binary-encounter-Bethe (BEB) theory on G0W0 levels//ωB97X-D3(BJ) predicts that gaseous GeH3(vinyl) (name: vinylgermane) (remark: not checked against measurements) has a total electron ionization cross section at 12 eV of 0.285 Å², a total electron ionization cross section at 15 eV of 1.64 Å², a total electron ionization cross section at 20 eV of 4.05 Å², a total electron ionization cross section at 30 eV of 7.40 Å², a total electron ionization cross section at 50 eV of 9.69 Å² and a total electron ionization cross section at 70 eV of 9.94 Å².
binary-encounter-Bethe (BEB) theory on G0W0 levels//ωB97X-D3(BJ) predicts that gaseous CH2FCH=CH2 (name: 3-fluoropropene) (remark: not checked against measurements) has a total electron ionization cross section at 12 eV of 0.212 Å², a total electron ionization cross section at 15 eV of 0.809 Å², a total electron ionization cross section at 20 eV of 2.40 Å², a total electron ionization cross section at 30 eV of 5.20 Å², a total electron ionization cross section at 50 eV of 7.78 Å² and a total electron ionization cross section at 70 eV of 8.54 Å².
binary-encounter-Bethe (BEB) theory on G0W0 levels//ωB97X-D3(BJ) predicts that gaseous CoCl2(OMe2) (name: dichloro(dimethyl ether)cobalt) (remark: not checked against measurements) has a total electron ionization cross section at 12 eV of 0.463 Å², a total electron ionization cross section at 15 eV of 2.28 Å², a total electron ionization cross section at 20 eV of 5.69 Å², a total electron ionization cross section at 30 eV of 10.9 Å², a total electron ionization cross section at 50 eV of 15.7 Å² and a total electron ionization cross section at 70 eV of 17.0 Å².
binary-encounter-Bethe (BEB) theory on G0W0 levels//ωB97X-D3(BJ) gives gaseous Nb(tBu)F4 (name: (tert-butyl)tetrafluoroniobium) (remark: not checked against measurements) a total electron ionization cross section at 12 eV of 0.195 Å², a total electron ionization cross section at 15 eV of 1.06 Å², a total electron ionization cross section at 20 eV of 4.82 Å², a total electron ionization cross section at 30 eV of 11.2 Å², a total electron ionization cross section at 50 eV of 17.1 Å² and a total electron ionization cross section at 70 eV of 19.2 Å².
binary-encounter-Bethe (BEB) theory on G0W0 levels//ωB97X-D3(BJ) gives gaseous In(O2CH)3 (name: tris(formato)indium) (remark: not checked against measurements) a total electron ionization cross section at 12 eV of 0.0391 Å², a total electron ionization cross section at 15 eV of 1.29 Å², a total electron ionization cross section at 20 eV of 4.36 Å², a total electron ionization cross section at 30 eV of 9.94 Å², a total electron ionization cross section at 50 eV of 15.9 Å² and a total electron ionization cross section at 70 eV of 18.0 Å².
binary-encounter-Bethe (BEB) theory on G0W0 levels//ωB97X-D3(BJ) gives gaseous ZrOBr2 (name: dibromooxozirconium) (remark: not checked against measurements) a total electron ionization cross section at 12 eV of 0.467 Å², a total electron ionization cross section at 15 eV of 2.90 Å², a total electron ionization cross section at 20 eV of 6.44 Å², a total electron ionization cross section at 30 eV of 10.7 Å², a total electron ionization cross section at 50 eV of 13.7 Å² and a total electron ionization cross section at 70 eV of 14.2 Å².
binary-encounter-Bethe (BEB) theory on Hartree-Fock orbitals with an ωB97M-V threshold predicts that gaseous PdF(hfac) (name: fluoro(hexafluoroacetylacetonato)palladium) (remark: not checked against measurements) has a total electron ionization cross section at 12 eV of 0.182 Å², a total electron ionization cross section at 15 eV of 0.643 Å², a total electron ionization cross section at 20 eV of 2.56 Å², a total electron ionization cross section at 30 eV of 8.21 Å², a total electron ionization cross section at 50 eV of 15.1 Å² and a total electron ionization cross section at 70 eV of 18.0 Å².
binary-encounter-Bethe (BEB) theory on G0W0 levels//ωB97X-D3(BJ) gives gaseous SiCl3(OSiH3) (name: trichloro(siloxy)silane) (remark: not checked against measurements) a total electron ionization cross section at 12 eV of 0.00147 Å², a total electron ionization cross section at 15 eV of 1.76 Å², a total electron ionization cross section at 20 eV of 6.04 Å², a total electron ionization cross section at 30 eV of 12.1 Å², a total electron ionization cross section at 50 eV of 16.9 Å² and a total electron ionization cross section at 70 eV of 17.8 Å².
binary-encounter-Bethe (BEB) theory on G0W0 levels//ωB97X-D3(BJ) gives gaseous AsH2(OiPr) (name: isopropoxyarsine) (remark: not checked against measurements) a total electron ionization cross section at 12 eV of 0.508 Å², a total electron ionization cross section at 15 eV of 2.04 Å², a total electron ionization cross section at 20 eV of 5.45 Å², a total electron ionization cross section at 30 eV of 10.4 Å², a total electron ionization cross section at 50 eV of 14.3 Å² and a total electron ionization cross section at 70 eV of 15.1 Å².
binary-encounter-Bethe (BEB) theory on G0W0 levels//ωB97X-D3(BJ) predicts that gaseous BEtCl2 (name: dichloro(ethyl)borane) (remark: not checked against measurements) has a total electron ionization cross section at 12 eV of 0.0772 Å², a total electron ionization cross section at 15 eV of 1.51 Å², a total electron ionization cross section at 20 eV of 4.95 Å², a total electron ionization cross section at 30 eV of 9.80 Å², a total electron ionization cross section at 50 eV of 13.7 Å² and a total electron ionization cross section at 70 eV of 14.4 Å².
binary-encounter-Bethe (BEB) theory on G0W0 levels//ωB97X-D3(BJ) gives gaseous TaCl4(O2CH) (name: tetrachloro(formato)tantalum) (remark: not checked against measurements) a total electron ionization cross section at 12 eV of 0.142 Å², a total electron ionization cross section at 15 eV of 2.50 Å², a total electron ionization cross section at 20 eV of 7.65 Å², a total electron ionization cross section at 30 eV of 14.8 Å², a total electron ionization cross section at 50 eV of 20.8 Å² and a total electron ionization cross section at 70 eV of 22.2 Å².
binary-encounter-Bethe (BEB) theory on G0W0 levels//ωB97X-D3(BJ) predicts that gaseous SnCl3(NCO) (name: trichloro(isocyanato)tin) (remark: not checked against measurements) has a total electron ionization cross section at 12 eV of 0.0157 Å², a total electron ionization cross section at 15 eV of 1.63 Å², a total electron ionization cross section at 20 eV of 5.60 Å², a total electron ionization cross section at 30 eV of 11.3 Å², a total electron ionization cross section at 50 eV of 16.1 Å² and a total electron ionization cross section at 70 eV of 17.1 Å².
binary-encounter-Bethe (BEB) theory on G0W0 levels//ωB97X-D3(BJ) predicts that gaseous FeOCl (name: chlorooxoiron) (remark: not checked against measurements; a ground state's spin is unsure) has a total electron ionization cross section at 12 eV of 0.0912 Å², a total electron ionization cross section at 15 eV of 1.05 Å², a total electron ionization cross section at 20 eV of 2.77 Å², a total electron ionization cross section at 30 eV of 5.16 Å², a total electron ionization cross section at 50 eV of 7.38 Å² and a total electron ionization cross section at 70 eV of 8.04 Å².
binary-encounter-Bethe (BEB) theory on G0W0 levels//ωB97X-D3(BJ) gives gaseous IrOF2 (name: difluorooxoiridium) (remark: not checked against measurements) a total electron ionization cross section at 12 eV of 0.185 Å², a total electron ionization cross section at 15 eV of 0.721 Å², a total electron ionization cross section at 20 eV of 2.31 Å², a total electron ionization cross section at 30 eV of 5.08 Å², a total electron ionization cross section at 50 eV of 7.77 Å² and a total electron ionization cross section at 70 eV of 8.76 Å².
binary-encounter-Bethe (BEB) theory on G0W0 levels//ωB97X-D3(BJ) gives gaseous PdOCl (name: chlorooxopalladium) (remark: not checked against measurements) a total electron ionization cross section at 12 eV of 0.262 Å², a total electron ionization cross section at 15 eV of 1.52 Å², a total electron ionization cross section at 20 eV of 3.83 Å², a total electron ionization cross section at 30 eV of 6.96 Å², a total electron ionization cross section at 50 eV of 9.60 Å² and a total electron ionization cross section at 70 eV of 10.3 Å².
binary-encounter-Bethe (BEB) theory on G0W0 levels//ωB97X-D3(BJ) predicts that gaseous SnFCl2 (name: dichlorofluorotin) (remark: not checked against measurements) has a total electron ionization cross section at 12 eV of 0.123 Å², a total electron ionization cross section at 15 eV of 1.32 Å², a total electron ionization cross section at 20 eV of 4.01 Å², a total electron ionization cross section at 30 eV of 7.64 Å², a total electron ionization cross section at 50 eV of 10.6 Å² and a total electron ionization cross section at 70 eV of 11.2 Å².